rhombohedral AuCa2N [R-3m] by LDA (remark: doubtful: it includes the strain energy of another functional's geometry) => formation enthalpy -0.93 eV atom⁻¹
MgZr [P4/nmm] by r²SCAN => formation enthalpy -0.03 eV atom⁻¹
rhombohedral YRb3I6 [R-3] by GGA-PBEsol => formation enthalpy -1.64 eV atom⁻¹
orthorhombic Zn4BeSe3Te2 [Imm2] by MACE-MPA-0 (machine-learned potential) => formation enthalpy -0.59 eV atom⁻¹
cubic WYBaNaO6 [F-43m] by LDA => formation enthalpy -3.03 eV atom⁻¹
tetragonal GeSi4C4Sn [I-4] by r²SCAN => formation enthalpy 0.12 eV atom⁻¹
hexagonal CuAg [P6_3/mmc] by BLYP => formation enthalpy 0.20 eV atom⁻¹
tetragonal InPtRh2B [P4/mmm] by HSE06 (remark: doubtful: it includes the strain energy of another functional's geometry) => formation enthalpy -0.59 eV atom⁻¹